First-principles data

Compound, Case, Theory, Remark, Result
"Cu₂O(100) model of the Cu native oxide, with 5.6 bridging OH sites per nm²", "tetrakis(dimethylamido)hafnium adsorbed on a full inhibitor layer of 3-hexyne (bound by hexyne + H* → C6H11*; 2.8 per nm²), less one molecule per cell,, 1.43 nm² cell", transition-state theory on rev-vdW-DF2//r2SCAN+rVV10, not checked against measurements; with estimated vibrations, log10 of the rate constant of molecular desorption in s⁻¹ (150 °C) 11.9
a-Si₃N₄ with 4.3 NH₂/nm² and 4.3 NH/nm², "HfCl4 adsorbed on a full inhibitor layer of pivalic acid (bound by tBuCOOH + NH2* → C5H9O2* + NH3; 3.4 per nm²), 1.16 nm² cell", transition-state theory on optB88-vdW//r2SCAN+rVV10, not checked against measurements; one patch of a glass that a learned potential made; the slab has a lower form; with estimated vibrations, log10 of the rate constant of molecular desorption in s⁻¹ (150 °C) 11.8; log10 of the rate constant of molecular desorption in s⁻¹ (250 °C) 12.7
Ru(0001) (clean surface), "tetrakis(dimethylamido)hafnium adsorbed on a full inhibitor layer of benzaldehyde (bound by benzaldehyde → C7H5O* + ½ H2; 2.5 per nm²), less one molecule per cell,, 1.57 nm² cell", transition-state theory on r2SCAN+rVV10, "not checked against measurements; the inhibitors move aside, over an unknown barrier; with estimated vibrations", log10 of the rate constant of molecular desorption in s⁻¹ (150 °C) 11.5
bare C54-TiSi2(001), "tetrakis(dimethylamido)hafnium adsorbed on a full inhibitor layer of (dimethylamino)trimethylsilane (bound by SiMe3(NMe2) → SiC3H9* + C2H6N*; 1.3 per nm²), 1.57 nm² cell", transition-state theory on r2SCAN+rVV10, not checked against measurements; the slab has a lower form; with estimated vibrations, log10 of the rate constant of molecular desorption in s⁻¹ (150 °C) 11.9
non-crystalline SiO₂ with 4.1 surface OH groups per square nanometer, "MoO2Br2 adsorbed on a full inhibitor layer of bis(dimethylamino)dimethylsilane (bound by SiMe2(NMe2)2 + H* → SiC4H12N* + C2H7N; 2.1 per nm²), less one molecule per cell,, 1.45 nm² cell", transition-state theory on rev-vdW-DF2//r2SCAN+rVV10, not checked against measurements; one patch of a glass that a learned potential made; the reference layer relaxed to a lower form; the slab has a lower form; with estimated vibrations, log10 of the rate constant of molecular desorption in s⁻¹ (250 °C) 12.0
non-crystalline TiO₂ with 4.1 surface OH groups per square nanometer, "HfCl4 adsorbed on a full inhibitor layer of (dimethylamino)trimethylsilane (bound by SiMe3(NMe2) + H* → SiC3H9* + C2H7N; 3.4 per nm²), 1.46 nm² cell", transition-state theory on HSE06-D3(BJ)//r2SCAN+rVV10, not checked against measurements; it binds more strongly between the inhibitors; one patch of a glass that a learned potential made; rates may be too high at low temperature; with estimated vibrations, log10 of the rate constant of molecular desorption in s⁻¹ (150 °C) 11.0; log10 of the rate constant of molecular desorption in s⁻¹ (250 °C) 12.1; log10 of the rate constant of molecular desorption in s⁻¹ (350 °C) 12.8
non-crystalline Al₂O₃ with 7.2 surface OH groups per square nanometer, "trimethylaluminium adsorbed on a full inhibitor layer of (dimethylamino)trimethylsilane (bound by SiMe3(NMe2) + H* → SiC3H9* + C2H7N; 2.7 per nm²), 1.11 nm² cell", transition-state theory on rev-vdW-DF2//r2SCAN+rVV10, not checked against measurements; one patch of a glass that a learned potential made; the slab has a lower form; with estimated vibrations, log10 of the rate constant of molecular desorption in s⁻¹ (150 °C) 12.2
"Si(110), with one H on each top Si atom", "(dimethylamino)trimethylsilane adsorbed, 1.25 nm² cell", transition-state theory on HSE06-D3(BJ)//r2SCAN+rVV10, not checked against measurements, log10 of the rate constant of molecular desorption in s⁻¹ (150 °C) 11.7; log10 of the rate constant of molecular desorption in s⁻¹ (250 °C) 12.7
Mo(110) (clean surface), "bis(diethylamino)silane adsorbed on a full inhibitor layer of (dimethylamino)trimethylsilane (bound by SiMe3(NMe2) → SiC5H14N* + ½ H2; 2.0 per nm²), 1.54 nm² cell", transition-state theory on optB88-vdW//r2SCAN+rVV10, not checked against measurements; with estimated vibrations, log10 of the rate constant of molecular desorption in s⁻¹ (150 °C) 10.9; log10 of the rate constant of molecular desorption in s⁻¹ (250 °C) 12.4
"(0001) surface of wurtzite CoO bearing 5.7 bridging OH groups per square nanometre, representing cobalt native oxide", "bis(ethylcyclopentadienyl)ruthenium adsorbed on a full inhibitor layer of butanethiol (bound by BuSH + OH* → C4H9S* + H2O; 5.7 per nm²), less one molecule per cell,, 1.40 nm² cell", transition-state theory on r2SCAN+rVV10, not checked against measurements; with estimated vibrations, log10 of the rate constant of molecular desorption in s⁻¹ (150 °C) 12.3
clean TiN (100) facet, "bis(ethylbenzene)molybdenum adsorbed on a full inhibitor layer of ethanol (bound by EtOH → C2H5O* + ½ H2; 6.7 per nm²), 1.78 nm² cell", transition-state theory on optB88-vdW//r2SCAN+rVV10, not checked against measurements; its electronic state is in doubt; with estimated vibrations, log10 of the rate constant of molecular desorption in s⁻¹ (150 °C) 9.2; log10 of the rate constant of molecular desorption in s⁻¹ (250 °C) 11.0; log10 of the rate constant of molecular desorption in s⁻¹ (350 °C) 12.1
"Cu(100), with half a layer of Cl in fourfold hollows (c(2×2))", "butanethiol adsorbed, 1.01 nm² cell", transition-state theory on r2SCAN+rVV10, not checked against measurements, log10 of the rate constant of molecular desorption in s⁻¹ (150 °C) 12.6
non-crystalline HfO₂ with 6.7 surface OH groups per square nanometer, "(cyclopentadienyl)tris(dimethylamido)hafnium adsorbed on a full inhibitor layer of trimethoxy(propyl)silane (bound by Si(nPr)(OMe)3 + H* → SiC5H13O2* + CH4O; 2.5 per nm²), 1.19 nm² cell", transition-state theory on r2SCAN+rVV10, not checked against measurements; one patch of a glass that a learned potential made; with estimated vibrations, log10 of the rate constant of molecular desorption in s⁻¹ (150 °C) 11.9
"native oxide of molybdenum, modeled as amorphous MoO₃ with 4.1 OH per nm²", "MoO2Cl2 adsorbed on a full inhibitor layer of butylphosphonic acid (bound by BuPO3H2 + OH* → PC4H10O3* + H2O; 3.4 per nm²), less one molecule per cell,, 1.46 nm² cell", transition-state theory on optB88-vdW//r2SCAN+rVV10, not checked against measurements; one patch of a glass that a learned potential made; the reference layer relaxed to a lower form; with estimated vibrations, log10 of the rate constant of molecular desorption in s⁻¹ (250 °C) 10.7; log10 of the rate constant of molecular desorption in s⁻¹ (400 °C) 12.4
Si₀.₅Ge₀.₅(100)-(2×1) slab with one H adsorbed on each atom of the surface dimers, "GeH4 adsorbed, 1.22 nm² cell", transition-state theory on optB88-vdW//r2SCAN+rVV10, not checked against measurements; one random arrangement of the alloy, log10 of the rate constant of molecular desorption in s⁻¹ (150 °C) 12.0; log10 of the rate constant of molecular desorption in s⁻¹ (250 °C) 12.4; log10 of the rate constant of molecular desorption in s⁻¹ (350 °C) 12.6; log10 of the rate constant of molecular desorption in s⁻¹ (450 °C) 12.8
non-crystalline InGaZnO₄ with 6.9 surface OH groups per square nanometer, "tricarbonyl(trimethylenemethane)ruthenium adsorbed on a full inhibitor layer of butanethiol (bound by BuSH + OH* → C4H9S* + H2O; 5.2 per nm²), less one molecule per cell,, 1.16 nm² cell", transition-state theory on optB88-vdW//r2SCAN+rVV10, not checked against measurements; one patch of a glass that a learned potential made; the slab has a lower form; with estimated vibrations, log10 of the rate constant of molecular desorption in s⁻¹ (150 °C) 11.2; log10 of the rate constant of molecular desorption in s⁻¹ (250 °C) 12.4
non-crystalline Ta₂O₅ with 4.7 surface OH groups per square nanometer, "tetrakis(dimethylamido)hafnium adsorbed on a full inhibitor layer of (dimethylamino)trimethylsilane (bound by SiMe3(NMe2) + H* → SiC3H9* + C2H7N; 3.9 per nm²), less one molecule per cell,, 1.27 nm² cell", transition-state theory on ωB97M-V//r2SCAN+rVV10, not checked against measurements; one patch of a glass that a learned potential made; the slab has a lower form; with estimated vibrations, log10 of the rate constant of molecular desorption in s⁻¹ (150 °C) 12.5
W(110) (clean surface), "bis(tert-butylimido)bis(dimethylamido)molybdenum adsorbed on a full inhibitor layer of butylphosphonic acid (bound by BuPO3H2 → PC4H10O3* + ½ H2; 5.4 per nm²), less one molecule per cell,, 1.48 nm² cell", transition-state theory on optB88-vdW//r2SCAN+rVV10, not checked against measurements; the reference layer relaxed to a lower form; with estimated vibrations, log10 of the rate constant of molecular desorption in s⁻¹ (150 °C) 9.9; log10 of the rate constant of molecular desorption in s⁻¹ (250 °C) 11.8; log10 of the rate constant of molecular desorption in s⁻¹ (350 °C) 13.1
hydroxylated monoclinic ZrO₂(1̄11) with 4.5 bridging OH nm⁻², "H2 adsorbed on a full inhibitor layer of butanal (bound by butanal + H* → C4H9O*; 3.0 per nm²), 1.33 nm² cell", transition-state theory on ωB97M-V//r2SCAN+rVV10, r2SCAN+rVV10 missed its lab check on layers' densities and losses; the reference surface relaxed to a lower form, log10 of the rate constant of molecular desorption in s⁻¹ (150 °C) 12.9; log10 of the rate constant of molecular desorption in s⁻¹ (350 °C) 13.1; log10 of the rate constant of molecular desorption in s⁻¹ (450 °C) 13.1
Co(0001) (clean surface), "tricarbonyl(trimethylenemethane)ruthenium adsorbed on a full inhibitor layer of butanethiol (bound by BuSH → C4H9S* + ½ H2; 6.1 per nm²), less one molecule per cell,, 1.47 nm² cell", transition-state theory on optB88-vdW//r2SCAN+rVV10, not checked against measurements; with estimated vibrations, log10 of the rate constant of molecular desorption in s⁻¹ (150 °C) 12.9